| Compound | Symmetry | System | Method | Band gap with the 4f electrons by r2SCAN+U [eV] |
|---|---|---|---|---|
| tetragonal CeMnCl$_6$ | P4$_2$nm | U: 5, valence: 4 | r²SCAN+U, with Ce⁴⁺ and U = 5 eV | 1.15 |